Relaxed structures from a DFT study of CH4 adsorbed on graphite(0001)

They can include metastable forms and reference structures, such as a clean host or a free molecule. Learned potentials proposed many of the starting structures, and made any amorphous part.

A slab (C151H4), relaxed in r2SCAN+rVV10 with the first 100 atoms held:
155
Lattice="12.2736 0 0 -6.1368 10.6293 0 0 0 24" pbc="T T F"
C 0 0 5
C 2.455 0 5
C 4.909 0 5
C 7.364 0 5
C 9.819 0 5
C 0 1.417 5
C 2.455 1.417 5
C 4.909 1.417 5
C 7.364 1.417 5
C 9.819 1.417 5
C -1.227 2.126 5
C 1.227 2.126 5
C 3.682 2.126 5
C 6.137 2.126 5
C 8.591 2.126 5
C -1.227 3.543 5
C 1.227 3.543 5
C 3.682 3.543 5
C 6.137 3.543 5
C 8.591 3.543 5
C -2.455 4.252 5
C 0 4.252 5
C 2.455 4.252 5
C 4.909 4.252 5
C 7.364 4.252 5
C -2.455 5.669 5
C 0 5.669 5
C 2.455 5.669 5
C 4.909 5.669 5
C 7.364 5.669 5
C -3.682 6.378 5
C -1.227 6.378 5
C 1.227 6.378 5
C 3.682 6.378 5
C 6.137 6.378 5
C -3.682 7.795 5
C -1.227 7.795 5
C 1.227 7.795 5
C 3.682 7.795 5
C 6.137 7.795 5
C -4.909 8.503 5
C -2.455 8.503 5
C 0 8.503 5
C 2.455 8.503 5
C 4.909 8.503 5
C -4.909 9.921 5
C -2.455 9.921 5
C 0 9.921 5
C 2.455 9.921 5
C 4.909 9.921 5
C 0 0 8.342
C 2.455 0 8.342
C 4.909 0 8.342
C 7.364 0 8.342
C 9.819 0 8.342
C 1.227 0.709 8.342
C 3.682 0.709 8.342
C 6.137 0.709 8.342
C 8.591 0.709 8.342
C 11.046 0.709 8.342
C -1.227 2.126 8.342
C 1.227 2.126 8.342
C 3.682 2.126 8.342
C 6.137 2.126 8.342
C 8.591 2.126 8.342
C 0 2.834 8.342
C 2.455 2.834 8.342
C 4.909 2.834 8.342
C 7.364 2.834 8.342
C 9.819 2.834 8.342
C -2.455 4.252 8.342
C 0 4.252 8.342
C 2.455 4.252 8.342
C 4.909 4.252 8.342
C 7.364 4.252 8.342
C -1.227 4.96 8.342
C 1.227 4.96 8.342
C 3.682 4.96 8.342
C 6.137 4.96 8.342
C 8.591 4.96 8.342
C -3.682 6.378 8.342
C -1.227 6.378 8.342
C 1.227 6.378 8.342
C 3.682 6.378 8.342
C 6.137 6.378 8.342
C -2.455 7.086 8.342
C 0 7.086 8.342
C 2.455 7.086 8.342
C 4.909 7.086 8.342
C 7.364 7.086 8.342
C -4.909 8.503 8.342
C -2.455 8.503 8.342
C 0 8.503 8.342
C 2.455 8.503 8.342
C 4.909 8.503 8.342
C -3.682 9.212 8.342
C -1.227 9.212 8.342
C 1.227 9.212 8.342
C 3.682 9.212 8.342
C 6.137 9.212 8.342
C 0.061 1.382 11.704
C 2.516 1.382 11.696
C 4.97 1.382 11.682
C 7.425 1.382 11.697
C 9.88 1.382 11.704
C -1.166 2.091 11.704
C 1.288 2.091 11.701
C 3.743 2.091 11.688
C 6.197 2.091 11.689
C 8.652 2.091 11.702
C -1.167 3.508 11.704
C 1.288 3.508 11.702
C 3.743 3.508 11.696
C 6.198 3.508 11.697
C 8.652 3.508 11.702
C -2.394 4.217 11.704
C 0.061 4.217 11.704
C 2.516 4.217 11.701
C 4.97 4.216 11.699
C 7.425 4.217 11.702
C -2.394 5.634 11.704
C 0.061 5.634 11.704
C 2.516 5.634 11.704
C 4.97 5.634 11.703
C 7.425 5.634 11.704
C -3.621 6.343 11.704
C -1.167 6.343 11.704
C 1.288 6.343 11.704
C 3.743 6.343 11.704
C 6.198 6.343 11.704
C -3.621 7.76 11.704
C -1.167 7.76 11.702
C 1.288 7.76 11.704
C 3.743 7.76 11.705
C 6.198 7.76 11.705
C -4.849 8.468 11.704
C -2.394 8.469 11.701
C 0.061 8.469 11.701
C 2.516 8.468 11.704
C 4.97 8.468 11.705
C -4.848 9.886 11.703
C -2.394 9.886 11.696
C 0.061 9.886 11.696
C 2.516 9.886 11.703
C 4.97 9.886 11.705
C -6.076 10.594 11.704
C -3.621 10.594 11.698
C -1.167 10.595 11.688
C 1.288 10.594 11.699
C 3.743 10.594 11.704
H 4.026 0.863 14.622
H 4.926 2.395 14.646
H 5.803 0.85 14.659
C 4.911 1.368 15.008
H 4.888 1.364 16.095

A slab (C151H4), relaxed in r2SCAN+rVV10 with the first 100 atoms held:
155
Lattice="12.2736 0 0 -6.1368 10.6293 0 0 0 24" pbc="T T F"
C 0 0 5
C 2.455 0 5
C 4.909 0 5
C 7.364 0 5
C 9.819 0 5
C 0 1.417 5
C 2.455 1.417 5
C 4.909 1.417 5
C 7.364 1.417 5
C 9.819 1.417 5
C -1.227 2.126 5
C 1.227 2.126 5
C 3.682 2.126 5
C 6.137 2.126 5
C 8.591 2.126 5
C -1.227 3.543 5
C 1.227 3.543 5
C 3.682 3.543 5
C 6.137 3.543 5
C 8.591 3.543 5
C -2.455 4.252 5
C 0 4.252 5
C 2.455 4.252 5
C 4.909 4.252 5
C 7.364 4.252 5
C -2.455 5.669 5
C 0 5.669 5
C 2.455 5.669 5
C 4.909 5.669 5
C 7.364 5.669 5
C -3.682 6.378 5
C -1.227 6.378 5
C 1.227 6.378 5
C 3.682 6.378 5
C 6.137 6.378 5
C -3.682 7.795 5
C -1.227 7.795 5
C 1.227 7.795 5
C 3.682 7.795 5
C 6.137 7.795 5
C -4.909 8.503 5
C -2.455 8.503 5
C 0 8.503 5
C 2.455 8.503 5
C 4.909 8.503 5
C -4.909 9.921 5
C -2.455 9.921 5
C 0 9.921 5
C 2.455 9.921 5
C 4.909 9.921 5
C 0 0 8.342
C 2.455 0 8.342
C 4.909 0 8.342
C 7.364 0 8.342
C 9.819 0 8.342
C 1.227 0.709 8.342
C 3.682 0.709 8.342
C 6.137 0.709 8.342
C 8.591 0.709 8.342
C 11.046 0.709 8.342
C -1.227 2.126 8.342
C 1.227 2.126 8.342
C 3.682 2.126 8.342
C 6.137 2.126 8.342
C 8.591 2.126 8.342
C 0 2.834 8.342
C 2.455 2.834 8.342
C 4.909 2.834 8.342
C 7.364 2.834 8.342
C 9.819 2.834 8.342
C -2.455 4.252 8.342
C 0 4.252 8.342
C 2.455 4.252 8.342
C 4.909 4.252 8.342
C 7.364 4.252 8.342
C -1.227 4.96 8.342
C 1.227 4.96 8.342
C 3.682 4.96 8.342
C 6.137 4.96 8.342
C 8.591 4.96 8.342
C -3.682 6.378 8.342
C -1.227 6.378 8.342
C 1.227 6.378 8.342
C 3.682 6.378 8.342
C 6.137 6.378 8.342
C -2.455 7.086 8.342
C 0 7.086 8.342
C 2.455 7.086 8.342
C 4.909 7.086 8.342
C 7.364 7.086 8.342
C -4.909 8.503 8.342
C -2.455 8.503 8.342
C 0 8.503 8.342
C 2.455 8.503 8.342
C 4.909 8.503 8.342
C -3.682 9.212 8.342
C -1.227 9.212 8.342
C 1.227 9.212 8.342
C 3.682 9.212 8.342
C 6.137 9.212 8.342
C 0.052 1.365 11.711
C 2.507 1.365 11.704
C 4.962 1.364 11.695
C 7.417 1.365 11.708
C 9.871 1.365 11.712
C -1.175 2.073 11.712
C 1.28 2.073 11.709
C 3.735 2.073 11.701
C 6.189 2.073 11.704
C 8.644 2.073 11.711
C -1.175 3.49 11.713
C 1.28 3.49 11.711
C 3.735 3.49 11.707
C 6.189 3.49 11.708
C 8.644 3.49 11.712
C -2.402 4.199 11.712
C 0.053 4.199 11.712
C 2.507 4.199 11.711
C 4.962 4.199 11.709
C 7.417 4.199 11.711
C -2.402 5.616 11.712
C 0.052 5.616 11.712
C 2.507 5.616 11.712
C 4.962 5.616 11.711
C 7.417 5.616 11.712
C -3.63 6.325 11.711
C -1.175 6.325 11.711
C 1.28 6.325 11.712
C 3.735 6.325 11.712
C 6.189 6.325 11.712
C -3.63 7.742 11.709
C -1.175 7.742 11.708
C 1.28 7.742 11.711
C 3.734 7.742 11.712
C 6.189 7.742 11.711
C -4.857 8.451 11.709
C -2.402 8.451 11.704
C 0.052 8.451 11.707
C 2.507 8.451 11.711
C 4.962 8.451 11.712
C -4.857 9.868 11.708
C -2.402 9.868 11.696
C 0.052 9.868 11.701
C 2.507 9.868 11.711
C 4.962 9.868 11.712
C -6.084 10.577 11.711
C -3.629 10.576 11.702
C -1.175 10.577 11.692
C 1.28 10.577 11.707
C 3.734 10.577 11.712
H 3.756 0.713 14.538
H 5.522 0.695 14.732
H -1.525 9.799 14.738
C 4.59 0.217 15.031
H 4.472 0.292 16.11

A slab (C151H4), relaxed in r2SCAN+rVV10 with the first 100 atoms held:
155
Lattice="12.2736 0 0 -6.1368 10.6293 0 0 0 24" pbc="T T F"
C 0 0 5
C 2.455 0 5
C 4.909 0 5
C 7.364 0 5
C 9.819 0 5
C 0 1.417 5
C 2.455 1.417 5
C 4.909 1.417 5
C 7.364 1.417 5
C 9.819 1.417 5
C -1.227 2.126 5
C 1.227 2.126 5
C 3.682 2.126 5
C 6.137 2.126 5
C 8.591 2.126 5
C -1.227 3.543 5
C 1.227 3.543 5
C 3.682 3.543 5
C 6.137 3.543 5
C 8.591 3.543 5
C -2.455 4.252 5
C 0 4.252 5
C 2.455 4.252 5
C 4.909 4.252 5
C 7.364 4.252 5
C -2.455 5.669 5
C 0 5.669 5
C 2.455 5.669 5
C 4.909 5.669 5
C 7.364 5.669 5
C -3.682 6.378 5
C -1.227 6.378 5
C 1.227 6.378 5
C 3.682 6.378 5
C 6.137 6.378 5
C -3.682 7.795 5
C -1.227 7.795 5
C 1.227 7.795 5
C 3.682 7.795 5
C 6.137 7.795 5
C -4.909 8.503 5
C -2.455 8.503 5
C 0 8.503 5
C 2.455 8.503 5
C 4.909 8.503 5
C -4.909 9.921 5
C -2.455 9.921 5
C 0 9.921 5
C 2.455 9.921 5
C 4.909 9.921 5
C 0 0 8.342
C 2.455 0 8.342
C 4.909 0 8.342
C 7.364 0 8.342
C 9.819 0 8.342
C 1.227 0.709 8.342
C 3.682 0.709 8.342
C 6.137 0.709 8.342
C 8.591 0.709 8.342
C 11.046 0.709 8.342
C -1.227 2.126 8.342
C 1.227 2.126 8.342
C 3.682 2.126 8.342
C 6.137 2.126 8.342
C 8.591 2.126 8.342
C 0 2.834 8.342
C 2.455 2.834 8.342
C 4.909 2.834 8.342
C 7.364 2.834 8.342
C 9.819 2.834 8.342
C -2.455 4.252 8.342
C 0 4.252 8.342
C 2.455 4.252 8.342
C 4.909 4.252 8.342
C 7.364 4.252 8.342
C -1.227 4.96 8.342
C 1.227 4.96 8.342
C 3.682 4.96 8.342
C 6.137 4.96 8.342
C 8.591 4.96 8.342
C -3.682 6.378 8.342
C -1.227 6.378 8.342
C 1.227 6.378 8.342
C 3.682 6.378 8.342
C 6.137 6.378 8.342
C -2.455 7.086 8.342
C 0 7.086 8.342
C 2.455 7.086 8.342
C 4.909 7.086 8.342
C 7.364 7.086 8.342
C -4.909 8.503 8.342
C -2.455 8.503 8.342
C 0 8.503 8.342
C 2.455 8.503 8.342
C 4.909 8.503 8.342
C -3.682 9.212 8.342
C -1.227 9.212 8.342
C 1.227 9.212 8.342
C 3.682 9.212 8.342
C 6.137 9.212 8.342
C 0.003 1.377 11.697
C 2.457 1.378 11.707
C 4.912 1.378 11.712
C 7.367 1.378 11.712
C 9.822 1.378 11.706
C 1.23 2.086 11.705
C 3.685 2.086 11.711
C 6.139 2.086 11.713
C 8.594 2.086 11.711
C 11.049 2.086 11.704
C -1.225 3.503 11.709
C 1.23 3.503 11.709
C 3.685 3.504 11.712
C 6.139 3.504 11.713
C 8.594 3.504 11.712
C 0.003 4.212 11.71
C 2.457 4.212 11.712
C 4.912 4.212 11.713
C 7.367 4.212 11.713
C 9.822 4.212 11.712
C -2.452 5.629 11.712
C 0.003 5.629 11.712
C 2.457 5.629 11.712
C 4.912 5.63 11.712
C 7.367 5.63 11.712
C -1.225 6.338 11.712
C 1.23 6.338 11.712
C 3.685 6.338 11.711
C 6.139 6.338 11.711
C 8.594 6.338 11.712
C -3.68 7.755 11.709
C -1.225 7.755 11.712
C 1.23 7.755 11.712
C 3.685 7.755 11.709
C 6.139 7.755 11.706
C -2.452 8.464 11.71
C 0.003 8.464 11.712
C 2.457 8.464 11.709
C 4.912 8.464 11.703
C 7.367 8.464 11.704
C -4.907 9.881 11.697
C -2.452 9.881 11.709
C 0.003 9.881 11.712
C 2.457 9.881 11.709
C 4.912 9.881 11.695
C -3.68 10.59 11.704
C -1.225 10.59 11.712
C 1.23 10.59 11.711
C 3.685 10.59 11.703
C 6.139 10.59 11.69
H 6.054 9.465 14.626
H 0.806 0.372 14.687
H 11.304 0.375 14.652
C 6.048 10.48 15.02
H 6.026 10.449 16.107

A slab (C150), relaxed in r2SCAN+rVV10 with the first 100 atoms held:
150
Lattice="12.2736 0 0 -6.1368 10.6293 0 0 0 24" pbc="T T F"
C 0 0 5
C 2.455 0 5
C 4.909 0 5
C 7.364 0 5
C 9.819 0 5
C 0 1.417 5
C 2.455 1.417 5
C 4.909 1.417 5
C 7.364 1.417 5
C 9.819 1.417 5
C -1.227 2.126 5
C 1.227 2.126 5
C 3.682 2.126 5
C 6.137 2.126 5
C 8.591 2.126 5
C -1.227 3.543 5
C 1.227 3.543 5
C 3.682 3.543 5
C 6.137 3.543 5
C 8.591 3.543 5
C -2.455 4.252 5
C 0 4.252 5
C 2.455 4.252 5
C 4.909 4.252 5
C 7.364 4.252 5
C -2.455 5.669 5
C 0 5.669 5
C 2.455 5.669 5
C 4.909 5.669 5
C 7.364 5.669 5
C -3.682 6.378 5
C -1.227 6.378 5
C 1.227 6.378 5
C 3.682 6.378 5
C 6.137 6.378 5
C -3.682 7.795 5
C -1.227 7.795 5
C 1.227 7.795 5
C 3.682 7.795 5
C 6.137 7.795 5
C -4.909 8.503 5
C -2.455 8.503 5
C 0 8.503 5
C 2.455 8.503 5
C 4.909 8.503 5
C -4.909 9.921 5
C -2.455 9.921 5
C 0 9.921 5
C 2.455 9.921 5
C 4.909 9.921 5
C 0 0 8.342
C 2.455 0 8.342
C 4.909 0 8.342
C 7.364 0 8.342
C 9.819 0 8.342
C 1.227 0.709 8.342
C 3.682 0.709 8.342
C 6.137 0.709 8.342
C 8.591 0.709 8.342
C 11.046 0.709 8.342
C -1.227 2.126 8.342
C 1.227 2.126 8.342
C 3.682 2.126 8.342
C 6.137 2.126 8.342
C 8.591 2.126 8.342
C 0 2.834 8.342
C 2.455 2.834 8.342
C 4.909 2.834 8.342
C 7.364 2.834 8.342
C 9.819 2.834 8.342
C -2.455 4.252 8.342
C 0 4.252 8.342
C 2.455 4.252 8.342
C 4.909 4.252 8.342
C 7.364 4.252 8.342
C -1.227 4.96 8.342
C 1.227 4.96 8.342
C 3.682 4.96 8.342
C 6.137 4.96 8.342
C 8.591 4.96 8.342
C -3.682 6.378 8.342
C -1.227 6.378 8.342
C 1.227 6.378 8.342
C 3.682 6.378 8.342
C 6.137 6.378 8.342
C -2.455 7.086 8.342
C 0 7.086 8.342
C 2.455 7.086 8.342
C 4.909 7.086 8.342
C 7.364 7.086 8.342
C -4.909 8.503 8.342
C -2.455 8.503 8.342
C 0 8.503 8.342
C 2.455 8.503 8.342
C 4.909 8.503 8.342
C -3.682 9.212 8.342
C -1.227 9.212 8.342
C 1.227 9.212 8.342
C 3.682 9.212 8.342
C 6.137 9.212 8.342
C -0.017 1.406 11.713
C 2.438 1.406 11.713
C 4.892 1.406 11.713
C 7.347 1.406 11.713
C 9.802 1.406 11.713
C 1.21 2.114 11.713
C 3.665 2.114 11.713
C 6.12 2.114 11.713
C 8.575 2.114 11.713
C 11.029 2.114 11.713
C -1.244 3.532 11.713
C 1.21 3.532 11.713
C 3.665 3.532 11.713
C 6.12 3.532 11.713
C 8.575 3.532 11.713
C -0.017 4.24 11.713
C 2.438 4.24 11.713
C 4.892 4.24 11.713
C 7.347 4.24 11.713
C 9.802 4.24 11.713
C -2.472 5.658 11.713
C -0.017 5.658 11.713
C 2.438 5.658 11.713
C 4.892 5.658 11.713
C 7.347 5.658 11.713
C -1.244 6.366 11.713
C 1.21 6.366 11.713
C 3.665 6.366 11.713
C 6.12 6.366 11.713
C 8.575 6.366 11.713
C -3.699 7.783 11.713
C -1.244 7.783 11.713
C 1.21 7.783 11.713
C 3.665 7.783 11.713
C 6.12 7.783 11.713
C -2.472 8.492 11.713
C -0.017 8.492 11.713
C 2.438 8.492 11.713
C 4.892 8.492 11.713
C 7.347 8.492 11.713
C -4.926 9.909 11.713
C -2.472 9.909 11.713
C -0.017 9.909 11.713
C 2.438 9.909 11.713
C 4.892 9.909 11.713
C -3.699 10.618 11.713
C -1.244 10.618 11.713
C 1.21 10.618 11.713
C 3.665 10.618 11.713
C 6.12 10.618 11.713
